Computed values

Task: estimate the MS-PBEl result for Ti5Si3 [P63/mcm].
Answer: density of electronic states g(E) within roughly 0.4 eV on either side of the Fermi level 0.642 states/eV per atom

Q: What does HSE give for the (100) facet of ordered In0.2Ga0.8Sb [#82] (4.9 Å thin film)?
A: The E_vac − E_CBM is 4.1 eV.

Q: What does DFT-LDA give for Hf3S2Se2Te2 [#5] (remark: doubtful: it includes the strain energy of another functional's geometry)?
A: The formation energy per atom is -1.3 eV/atom.

Q: What does revTPSS give for a neutral vacancy on the tellurium sublattice in Mg2CdTeO6 [#146] (pure-element reservoirs, 40-atom supercell) (remark: doubtful: it includes the strain energy of another functional's geometry)?
A: The E_form is 12.3 eV.

Task: estimate the r²SCAN result for ordered MoP1.5As0.5 [#8].
Answer: volume 15 Å³/atom

Q: What does r2SCAN+D3(BJ)-ATM give for BaPd2Sn2 [P4/nmm]?
A: The volume is 24 Å³/atom.

Q: What does LDA (VWN) give for a two-dimensional crystal of manganese aluminum telluride MnAlTe4 [#10] (2-layer stack) (remark: doubtful)?
A: The density of electronic states g(E) within roughly 0.2 eV on either side of the Fermi level is 0.466 states/eV per atom.

Q: What does DFT-LDA give for the (001) facet of PbBiO2F [#11] (14.4 Å thin film)?
A: The E_vac − E_CBM is 2.7 eV.

Q: What does r²SCAN give for the (110) facet of IrAsTe [#14] (13.1 Å thin film)?
A: The mean nearest-neighbor separation is 2.481 Å, the film thickness (nucleus to nucleus) is 12.79 Å and the separation of the closest pair of atoms is 2.315 Å.

Task: estimate the GGA-PBEsol result for ordered Ca5N2Se0.5S1.5 [#1].
Answer: Voigt–Reuss–Hill shear modulus 32.91 GPa, Young's modulus E in the Hill approximation 84.16 GPa, highest Γ-point phonon frequency of the simulation cell 448.6 1/cm, excess enthalpy over a mechanical mixture of C2/m Ca5N2Se2 and C2/m Ca5N2S2 1.380 meV atom⁻¹, Poisson's ratio (Voigt–Reuss–Hill average) 0.279 and longitudinal sound velocity vl (polycrystalline) 6.121 km s⁻¹

Q: What does r²SCAN give for the (110) surface of Ti3TaNb [C2/m] (12.8 Å film)?
A: The work function φ is 3.6 eV.

Q: What does GGA-PBEsol give for the sodium samarium bromide Na3SmBr6 [#148]?
A: The density of electronic states g(E) within roughly 0.4 eV on either side of the Fermi level is 0.640 states/eV per atom, the spin polarisation of the electronic states near the Fermi level is 98.49 % and the largest local magnetic moment (spin contribution) is 5.205 Bohr magnetons.